RuPN (space group Pmn21) | OFR2 | mixing enthalpy with respect to Pnnm RuN$_2$ and Pnnm RuP$_2$ -36.20 meV atom⁻¹